Calculated properties

KIO₃ in R3c, No. 161, (0001) surface plane by r2SCAN (remark: may be polar) -> surface energy 0.47 J/m²
ScZrN₂ in P4/mmm, No. 123 by r2SCAN -> energy of formation -2.09 eV per atom
Na₂PbNiO₄ in C2/c, No. 15 by r²SCAN+U (remark: the magnetic order is undecided) -> largest atomic moment 1.71 μB, magnetisation 0.05 T, lead of parallel spins over the best other order 0.0 meV per magnetic atom
ZrTc₄Ge₃ in Im3̄m, No. 229 by r2SCAN -> net moment 0.00 μB per atom
KBiO₃ in Cmcm, No. 63 by HSE06 -> energy of formation -1.05 eV per atom
HfSn(BO3)2 in R-3 by HSE06 -> electronic permittivity 3.87, lowest optical vibration at Γ 42 cm⁻¹, highest vibration at Γ, with the longitudinal shift 1386 cm⁻¹
Ba₂AlTaO₆ in Fm3̄m, No. 225 by r2SCAN -> calculated least direct gap 4.14 eV
KNaZn₂As₂ in P3̄m1, No. 164, (0001) surface plane by r²SCAN+rVV10 -> surface energy 0.54 J/m²
RuB in P-6m2 by r²SCAN, from the optical spectrum -> plasma energy of the free electrons 5.98 eV
WMoS8 in P1 by r²SCAN, of the electrons alone, at long wavelengths -> refractive index 2.778, birefringence 1.073
Tl3LaS3 in P21/m, (101) surface by r²SCAN+rVV10 -> surface energy 0.24 J/m²
(C₂H₆)(CH₄)(HCl)₂(PCl₂F) in P1, No. 1 by r²SCAN+rVV10 -> energy of formation -0.53 eV per atom
HgSe in C2/c, No. 15 by r²SCAN+D4 -> density 8.41 g/cm³, energy above competing phases 33 meV/atom [experimental value: HgSe (tiemannite, F-43m): density = 8.266 g/cm³]
NbWC₂ in Pmm2, No. 25 by r2SCAN -> volume 11.0 Å³ per atom
CdSe in Pm3̄n, No. 223 by HSE06 -> calculated band gap 1.63 eV [experimental value: CdSe (hexagonal, P63mc): band gap = 1.75 eV (293 K)]
ZnPtO₃ in R3c, No. 161, temperature: 300 by Boltzmann equation in r²SCAN -> mean lattice thermal conductivity in r2SCAN at 300 K 18.3 W/(m K), lattice thermal conductivity in its worst direction at 300 K by the Boltzmann equation in r2SCAN 18.15 W/(m K), ratio of the best direction's lattice thermal conductivity to the worst's at 300 K by the Boltzmann equation in r2SCAN 1.03, mean width of the phonons, as a share of their frequency, at 300 K by the Boltzmann equation in r2SCAN 1.23 %, share of the lattice thermal conductivity that is tunnelling between modes at 300 K by the Boltzmann equation in r2SCAN 1.43 %